[r²SCAN] cubic Sr₂IrNbO₆ (Fm-3m), 193Ir Mössbauer parameters: Ir IS vs. Ir metal = -1.90 mm/s, quadrupole splitting ΔEQ of Ir = 0.00 mm/s
[r²SCAN] Y2RhIrAl4 (Amm2), 193Ir Mössbauer spectrum: Ir IS vs. Ir metal = 1.21 mm/s